DFT results

r2SCAN+rVV10 gives aniline adsorbed on hydroxylated α-Al2O3(0001), with 5.1 terminal OH and 5.1 bridging OH per nm² (molecular adsorption, coverage 0.73 nm⁻²) (remark: at best metastable, as a reacted form is lower in r2SCAN+rVV10; a bond of the surface opens) a shortest interfacial N-Al bond, adsorbate N to substrate Al of 2.03 Å, a shortest N-H···O hydrogen bond length, from adsorbate H to acceptor O of 2.19 Å, a largest adsorption-induced change in C-N bond length of 0.064 Å and a largest adsorption-induced change in N-H bond length of 0.020 Å. DD-RSH-CAM gives a Pᵢ center in orthorhombic YF₃ (Pnma, No. 62) a nearest-neighbor P-F distance (charge state +5) of 1.57 Å, a nearest-neighbor P-F distance (charge state +3) of 1.60 Å, a nearest-neighbor P-F distance (charge state +1) of 1.67 Å, a nearest-neighbor P-F distance (charge state 0) of 1.71 Å, a nearest-neighbor P-F distance (charge state -1) of 1.69 Å and a nearest-neighbor P-Y distance (charge state -3) of 2.75 Å. PBEsol on HSE06 geometries predicts that the Ti_Zr-Oᵢ associate in monoclinic ZrO₂ (P2₁/c, No. 14) (charge -1, spin 1/2, about C1 symmetry, nucleus: Zr with 8 O at 2.07 to 2.36 Å, 2.2 Å from the atom with the most spin) (remark: this charge is never the stable one; the isotropic part lacks core polarization) has a ⁹¹Zr dipolar hyperfine term T (A∥ = a_iso + 2T) of 0.37 MHz. HSE06 ΔSCF on r2SCAN+rVV10 geometries gives a Zn atom (in C2H5Zn; bonded to C, and to 2 O of the surface) of the adsorbed product of the step O-H* + ZnEt2 → O-ZnEt* + C2H6 on amorphous HfO₂ bearing 6.7 OH groups per square nanometer (0.84 nm⁻² coverage) (remark: its lab check passed, but had no case like this; one small patch, and a learned potential made the glass; its calibration, in a metal, may not carry over; the product may have lower forms) a Zn 2p3/2 binding energy (referenced to the vacuum level of the adsorbate-free surface, calibrated to one measured line) of 1026.54 eV. r2SCAN+rVV10 gives the reaction 1/2 Br2(g) → Br(surface) on Br-adsorbed Ag(111) (θ = 10.4 Br/nm², initially adsorbate-free surface) (0.86 nm² surface cell) (remark: this method missed its lab check; a rebuilt layer, which a real surface needn't reach) an average reaction energy from zero to this coverage of -1.44 eV and a coverage-averaged reaction energy, 7.0 nm⁻² → this coverage of -0.94 eV. PBEsol ΔSCF on HSE06 geometries predicts that an O atom (bonded to 1 Mg at 2.10 Å and 3 In at 2.10 to 2.23 Å; bonded to the added Mg; 2.4 Å into the bixbyite In2O3 from the interface) at Mg on In's site with added H (charge 0; 3.8 Å into the bixbyite In2O3 from the interface) in a stack of amorphous Al₂O₃ layer on a bixbyite-structured In₂O₃(001) substrate (remark: atoms' shifts narrowly missed their lab check; one small model of the interface) has a core-level O 1s binding-energy shift (relative to the mean line inside the bixbyite In2O3 without the defect) of -0.23 eV, an initial-state part of the O 1s shift (relative to the mean line inside the bixbyite In2O3 without the defect) of -0.45 eV and a final-state (screening) part of the O 1s shift (relative to the mean line inside the bixbyite In2O3 without the defect) of 0.22 eV. transition-state theory on rev-vdW-DF2 with r2SCAN+rVV10's prefactor predicts that a single C atom adsorbed on clean WC(0001) with W as the outermost layer (remark: the same calculation in r2SCAN+rVV10 missed its lab check on barriers) has a k_hop per path along the easiest direction (T = 25 °C) of 15 s⁻¹, a k_hop per path along the easiest direction (T = 100 °C) of 3300 s⁻¹, a k_hop per path along the easiest direction (T = 250 °C) of 1.5e+06 s⁻¹ and a k_hop per path along the easiest direction (T = 400 °C) of 4.3e+07 s⁻¹. DFT-r2SCAN predicts that the Rh_Cu + H_i defect complex in Cu (Fm-3m, No. 225) (cell with 108 lattice sites, defect–defect distance 1.73 Å, 4 bridging host atoms, H 5-fold coordinated to Cu) (remark: not checked against measurements) has a binding energy E_b (positive values indicate an attractive interaction) of 0.213 eV. PBE0-D3(BJ)//ωB97X-D3(BJ) gives the oxidative addition reaction Pt(CH₃)₂(CO)₂ + SiH₂Cl₂ → Pt(SiH₂Cl)(CH₃)₂Cl(CO)₂ in the gas phase (remark: the same calculation in ωB97M-V missed its lab check on transition metals' reaction enthalpies; the path may end in a higher isomer of the product) a reaction enthalpy ΔH_r (298 K) of 50.8 kJ/mol. r2SCAN+rVV10 gives polar orthorhombic (Pca21) HfO2 with La on 6.25% of the cation sites and compensating vacancies on 1.56% of the O sites ((111) film at +3% biaxial strain, one quasi-random Hf30La2O63 cell, uniform polarization reversal through the tetragonal structure) (remark: not checked against measurements; probably an upper bound; the tetragonal structure is no minimum here, so the path may pass by others) a polarization reversal barrier of 45.3 meV per formula unit. DD-PBE0 on HSE06 geometries predicts that the Al_Ga-B_Ga associate in wurtzite GaN (P6₃mc, No. 186) (charge +1, spin 1/2, about Cs symmetry, nucleus: Al with 4 N at 1.88 to 1.89 Å, part of the defect, 1.89 Å from the atom with the most spin) has a ²⁷Al quadrupolar coupling constant of 4.14 MHz and an integrated spin magnetization in the atom's Voronoi volume of 0.000 electrons. DFT-r2SCAN gives an O atom (bonded to 1 In and 2 Ga; 3.23 Å from the defect) at an O vacancy (charge +2; the missing O was bonded to 2 In and 1 Ga; nearest metals In at 2.2 Å, Ga at 2.8 Å, In at 3.0 Å, Zn at 3.2 Å and Ga at 3.3 Å) in non-crystalline In–Ga–Zn oxide with [In]:[Ga]:[Zn] = 1:3:2 (remark: such values missed their lab check; a learned potential made the glass) a NQCC C_Q for ¹⁷O of 5.38 MHz and a quadrupolar asymmetry of 0.21. PBEsol on rescaled r2SCAN geometries predicts that a freestanding (11-20) thin film (t = 0.65 nm) of MoP (P-6m2, No. 187) (4-atomic-layer slab, ordered H adsorption on the top side at a coverage of 5.6 × 10¹⁴ atoms/cm²) (remark: this method missed its lab check on elements' work functions) has a (Φ_top + Φ_bottom)/2 of 4.77 eV. DD-PBE0 on HSE06 geometries predicts that the Ga_In-Zn_In associate in bixbyite In₂O₃ (charge 0, spin 1/2, on the In site with 6 O at a mean 2.18 Å and the In site with 6 O at a mean 2.19 Å, about C1 symmetry, nucleus: Ga with 6 O at 1.97 to 2.12 Å, part of the defect, 2.12 Å from the atom with the most spin) (remark: a lower, rearranged state exists; the isotropic part lacks core polarization) has a gallium-69 contact hyperfine constant of -42.9 MHz and a ⁶⁹Ga anisotropic hyperfine parameter b (A∥ = a + 2b) of 0.68 MHz. DFT-PBEsol predicts that S at the Σ5 (310)[001] symmetric tilt grain boundary in fcc Au (one solute atom per 0.54 nm²) (remark: only its sign in r2SCAN was checked against measurements) has a free-surface minus interface segregation energy per solute atom (Rice-Wang, negative = embrittling), with the most stable site on either fracture surface of -1.31 eV. optB88-vdW//rev-vdW-DF2 predicts that Mo(NH₃)(PF₃)₄ adsorbed on the Mo/N-terminated (001) surface of β-Mo₂N (remark: the same calculation in rev-vdW-DF2 missed its lab check; some starts fell apart, so it may be short-lived) has a formation energy relative to Mo(s), HF(g), PH₃(g), NH₃(g) and H₂(g) of -10.56 eV.